Computed values

According to DFT (r2SCAN), ordered Sc$_{0.6}$In$_{0.4}$N (I4/mmm) has an elastic modulus C$_{13}$ of 128.6 GPa, an elastic modulus C$_{33}$ of 329.2 GPa, an elastic modulus C$_{44}$ of 145.6 GPa, a Poisson's ratio from the Hill-averaged bulk and shear moduli of 0.230, a longitudinal wave velocity of the polycrystalline aggregate of 7.904 km s⁻¹ and a polycrystalline transverse sound velocity of 4.683 km s⁻¹. According to DFT (PBEsol), BInN$_{2}$ (P$\bar{4}$m2) has an elastic modulus C$_{13}$ of 155.3 GPa, an elastic modulus C$_{33}$ of 429.7 GPa, an elastic modulus C$_{44}$ of 119.3 GPa, a Poisson's ratio from the Hill-averaged bulk and shear moduli of 0.278, a longitudinal wave velocity of the polycrystalline aggregate of 7.596 km s⁻¹ and a polycrystalline transverse sound velocity of 4.210 km s⁻¹. At the DFT (PBEsol) level, ordered Rb$_{0.5}$K$_{1.5}$S (P$\bar{4}$m2) shows an elastic modulus C$_{13}$ of 11.69 GPa, an elastic modulus C$_{33}$ of 34.63 GPa, an elastic modulus C$_{44}$ of 7.78 GPa, a Poisson's ratio from the Hill-averaged bulk and shear moduli of 0.295, a longitudinal wave velocity of the polycrystalline aggregate of 3.827 km s⁻¹ and a polycrystalline transverse sound velocity of 2.062 km s⁻¹. According to DFT (PBEsol), intermetallic LaNiCu$_{2}$ (R3m) has an elastic modulus C$_{13}$ of 55.05 GPa, an elastic modulus C$_{33}$ of 139.0 GPa, an elastic modulus C$_{44}$ of 18.75 GPa, a Poisson's ratio from the Hill-averaged bulk and shear moduli of 0.347, a longitudinal wave velocity of the polycrystalline aggregate of 4.144 km s⁻¹ and a polycrystalline transverse sound velocity of 2.007 km s⁻¹. According to DFT (PBEsol), EuIO$_{4}$Sb$_{2}$ (P4/mmm) has an elastic modulus C$_{13}$ of 34.48 GPa, an elastic modulus C$_{33}$ of 79.68 GPa, an elastic modulus C$_{44}$ of 32.01 GPa, a maximum site-projected spin moment of 6.125 Bohr magnetons, a Poisson's ratio from the Hill-averaged bulk and shear moduli of 0.259 and a longitudinal wave velocity of the polycrystalline aggregate of 4.246 km s⁻¹. According to DFT (PBEsol), the francium cobalt fluoride FrCoF$_{6}$ (R$\bar{3}$) has an elastic modulus C$_{13}$ of 4.25 GPa, an elastic modulus C$_{33}$ of 30.47 GPa, an elastic modulus C$_{44}$ of 2.18 GPa, a maximum site-projected spin moment of 1.320 Bohr magnetons, a Poisson's ratio from the Hill-averaged bulk and shear moduli of 0.300 and a longitudinal wave velocity of the polycrystalline aggregate of 1.830 km s⁻¹. According to DFT (PBEsol), PtCuAgZn (P4mm) has an elastic modulus C$_{13}$ of 150.7 GPa, an elastic modulus C$_{33}$ of 169.0 GPa, an elastic modulus C$_{44}$ of 88.20 GPa, a ħω_p (directional average) of 6.949 eV, a ħω_p,ab of 6.743 eV and a Drude ħω_p (c-axis component) of 7.342 eV. At the DFT (r2SCAN) level, the palladium silicide PdSi (P4/nmm) shows an elastic modulus C$_{13}$ of 121.0 GPa, an elastic modulus C$_{33}$ of 345.0 GPa, an elastic modulus C$_{44}$ of 83.82 GPa and a Poisson's ratio from the Hill-averaged bulk and shear moduli of 0.336. At the DFT (PBEsol) level, the zinc tin sulfide Zn$_{2}$SnS$_{4}$ (I$\bar{4}$) shows an elastic modulus C$_{13}$ of 29.79 GPa, an elastic modulus C$_{33}$ of 61.12 GPa, an elastic modulus C$_{44}$ of 32.96 GPa, a Poisson's ratio from the Hill-averaged bulk and shear moduli of 0.252, a longitudinal wave velocity of the polycrystalline aggregate of 4.271 km s⁻¹ and a polycrystalline transverse sound velocity of 2.459 km s⁻¹. At the DFT (PBEsol) level, YScInN3 (I4mm) shows an elastic modulus C$_{13}$ of 122.8 GPa, an elastic modulus C$_{33}$ of 268.4 GPa, an elastic modulus C$_{44}$ of 116.7 GPa, a Poisson's ratio from the Hill-averaged bulk and shear moduli of 0.244, a longitudinal wave velocity of the polycrystalline aggregate of 7.164 km s⁻¹ and a polycrystalline transverse sound velocity of 4.169 km s⁻¹. According to PBEsol+D3(BJ), the cesium zinc chloride Cs$_{2}$ZnCl$_{4}$ (I4/mmm) has an elastic modulus C$_{13}$ of 16.92 GPa, an elastic modulus C$_{33}$ of 51.25 GPa, an elastic modulus C$_{44}$ of 1.47 GPa, a Poisson's ratio from the Hill-averaged bulk and shear moduli of 0.380, a longitudinal wave velocity of the polycrystalline aggregate of 2.973 km s⁻¹ and a polycrystalline transverse sound velocity of 1.307 km s⁻¹. At the DFT (PBEsol) level, Rb2SnH6 (P-3m1) shows an elastic modulus C$_{13}$ of 9.29 GPa, an elastic modulus C$_{33}$ of 26.93 GPa, an elastic modulus C$_{44}$ of 11.82 GPa, a Poisson's ratio from the Hill-averaged bulk and shear moduli of 0.224, a longitudinal wave velocity of the polycrystalline aggregate of 3.140 km s⁻¹ and a polycrystalline transverse sound velocity of 1.874 km s⁻¹. According to DFT (PBEsol), SrAg2S2 (P-3m1) has an elastic modulus C$_{13}$ of 44.87 GPa, an elastic modulus C$_{33}$ of 102.5 GPa, an elastic modulus C$_{44}$ of 23.22 GPa, a Poisson's ratio from the Hill-averaged bulk and shear moduli of 0.320, a longitudinal wave velocity of the polycrystalline aggregate of 4.216 km s⁻¹ and a polycrystalline transverse sound velocity of 2.167 km s⁻¹. At the SG4 level, Sc2ZnGa (P4/mmm) shows an elastic modulus C$_{13}$ of 70.74 GPa, an elastic modulus C$_{33}$ of 113.5 GPa, an elastic modulus C$_{44}$ of 82.93 GPa, a Poisson's ratio from the Hill-averaged bulk and shear moduli of 0.259, a longitudinal wave velocity of the polycrystalline aggregate of 5.400 km s⁻¹ and a polycrystalline transverse sound velocity of 3.079 km s⁻¹. According to hybrid DFT (HSE06), intermetallic Ba$_{2}$LaAu (P4/mmm) has an elastic modulus C$_{13}$ of 14.42 GPa, an elastic modulus C$_{33}$ of 28.94 GPa, an elastic modulus C$_{44}$ of 11.99 GPa, a Poisson's ratio from the Hill-averaged bulk and shear moduli of 0.299, a longitudinal wave velocity of the polycrystalline aggregate of 2.340 km s⁻¹ and a polycrystalline transverse sound velocity of 1.252 km s⁻¹. According to hybrid DFT (HSE06), intermetallic CdAgZn (P$\bar{6}$m2) has an elastic modulus C$_{13}$ of 32.46 GPa, an elastic modulus C$_{33}$ of 132.3 GPa, an elastic modulus C$_{44}$ of 15.57 GPa, a Poisson's ratio from the Hill-averaged bulk and shear moduli of 0.331, a longitudinal wave velocity of the polycrystalline aggregate of 3.559 km s⁻¹ and a polycrystalline transverse sound velocity of 1.791 km s⁻¹. According to DFT (PBEsol), Mg2Hg2ZnS5 (R3m) has an elastic modulus C$_{13}$ of 42.97 GPa, an elastic modulus C$_{33}$ of 98.84 GPa, an elastic modulus C$_{44}$ of 15.57 GPa, a Poisson's ratio from the Hill-averaged bulk and shear moduli of 0.365, a longitudinal wave velocity of the polycrystalline aggregate of 4.183 km s⁻¹ and a polycrystalline transverse sound velocity of 1.930 km s⁻¹. According to DFT (PBEsol), the vanadium ruthenium germanide VRuGe (P$\bar{6}$m2) has an elastic modulus C$_{13}$ of 78.01 GPa, an elastic modulus C$_{33}$ of 398.7 GPa, an elastic modulus C$_{44}$ of 43.45 GPa, a ħω_p (directional average) of 5.180 eV, a ħω_p,ab of 4.660 eV and a Drude ħω_p (c-axis component) of 6.087 eV. At the DFT (PBEsol) level, Cs4Na2AsP (P-6m2) shows an elastic modulus C$_{13}$ of 9.06 GPa, an elastic modulus C$_{33}$ of 8.12 GPa, an elastic modulus C$_{44}$ of 10.42 GPa, a Poisson's ratio from the Hill-averaged bulk and shear moduli of 0.243, a longitudinal wave velocity of the polycrystalline aggregate of 2.296 km s⁻¹ and a polycrystalline transverse sound velocity of 1.338 km s⁻¹. At the DFT (PBEsol) level, intermetallic TiPtAl$_{2}$ (P4/mmm) shows an elastic modulus C$_{13}$ of 134.8 GPa, an elastic modulus C$_{33}$ of 179.3 GPa, an elastic modulus C$_{44}$ of 111.6 GPa, a Drude ħω_p (c-axis component) of 4.014 eV, an orientationally averaged ρλ figure of merit of 21.17 10⁻¹⁶ Ω m² and a basal-plane ρλ of 23.05 10⁻¹⁶ Ω m². According to DFT (PBEsol), BaFS$_{2}$Sc (P4/mmm) has an elastic modulus C$_{13}$ of 34.22 GPa, an elastic modulus C$_{33}$ of 169.6 GPa, an elastic modulus C$_{44}$ of 40.65 GPa, a Poisson's ratio from the Hill-averaged bulk and shear moduli of 0.243, a longitudinal wave velocity of the polycrystalline aggregate of 5.772 km s⁻¹ and a polycrystalline transverse sound velocity of 3.365 km s⁻¹. At the DFT (PBEsol) level, the hafnium niobium germanide Hf$_{2}$NbGe (P4/mmm) shows an elastic modulus C$_{13}$ of 96.05 GPa, an elastic modulus C$_{33}$ of 226.3 GPa, an elastic modulus C$_{44}$ of 73.30 GPa, a ħω_p (directional average) of 4.279 eV, a ħω_p,ab of 4.536 eV and an orientationally averaged ρλ figure of merit of 11.77 10⁻¹⁶ Ω m². At the DFT (LDA) level, ZnCd3Te4 (P3m1) shows an elastic modulus C$_{13}$ of 33.95 GPa, an elastic modulus C$_{33}$ of 83.70 GPa, an elastic modulus C$_{44}$ of 12.08 GPa, a Poisson's ratio from the Hill-averaged bulk and shear moduli of 0.361, a longitudinal wave velocity of the polycrystalline aggregate of 3.389 km s⁻¹ and a polycrystalline transverse sound velocity of 1.578 km s⁻¹. According to DFT (r2SCAN), B$_{4}$InP$_{4}$Sb (I$\bar{4}$) has an elastic modulus C$_{13}$ of 75.41 GPa, an elastic modulus C$_{33}$ of 237.5 GPa, an elastic modulus C$_{44}$ of 125.1 GPa, a Poisson's ratio from the Hill-averaged bulk and shear moduli of 0.178, a theoretical Vickers hardness (H$_{v}$, empirical model) of 15.64 GPa and a longitudinal wave velocity of the polycrystalline aggregate of 7.700 km s⁻¹.